With TASK, we obtain for near-interfacial Cu_i defect in a SiO2/Si3N4 stack (0.5 Å into the amorphous SiO2 from interface 2, bonded to 2 N + 2 O at charge +2, bonded to 1 N + 1 O + 2 Si at charge -1) (remark: one site in one model; shallow levels aren't counted; its depth differs with its charge) an equilibrium charge state for E_F = E_VBM of a-Si3N4 of 1 e and a most stable charge state when E_F lies at the CBM of a-Si3N4 of -1 e.